DFT results

LaMgSi (C2/m)
functional: r²SCAN
plasma frequency: 2.19 eV
rms Fermi velocity: 3.40 ×10⁵ m/s
resistivity times mean free path: 37.8 ×10⁻¹⁶ Ω m²
lowest plasma frequency: 1.62 eV
highest plasma frequency: 2.77 eV
resistivity times mean free path along best axis: 26.0 ×10⁻¹⁶ Ω m²

V3Cr2Al (P4/mmm)
functional: r²SCAN
electrons per atom (filled shells, V 3d): 3.9
band centre from the Fermi level (filled shells, V 3d): -1.72 eV
electrons per atom (filled shells, Cr 3d): 5.2
band centre from the Fermi level (filled shells, Cr 3d): -1.75 eV
electrons per atom (filled shells, Al 3p): 2.5
band centre from the Fermi level (filled shells, Al 3p): -3.09 eV